1. ZrNbCSn (P-3m1): SG4 volume 16.5 Å³/atom
2. Ti₂MoC₂Si (P6₃mc, #186): N12 volume 11.4 Å³/atom
3. ScSnTe (P4/nmm), -1% biaxial strain in the (001) plane: LDA volume 23.0 Å³/atom
4. RbNaCdSnS₄ (I-4, #82): PBEsol volume 26.9 Å³/atom